With r2SCAN+U, we obtain for ZnCoCr₄O₈ (space group F4̄3m) (300 K) an upper cut-off frequency enclosing 50% of the integrated spectral thermal conductivity κ(ω) for 100 nm grains of 123 cm-1 and an upper cut-off frequency enclosing 90% of the integrated spectral thermal conductivity κ(ω) for 100 nm grains of 276 cm-1.

Calculations on NiPdS₄ (space group C2/c) (600 K) with r2SCAN+rVV10 yield an upper cut-off frequency enclosing 50% of the integrated spectral thermal conductivity κ(ω) for 100 nm grains of 66 cm-1 and an upper cut-off frequency enclosing 90% of the integrated spectral thermal conductivity κ(ω) for 100 nm grains of 162 cm-1.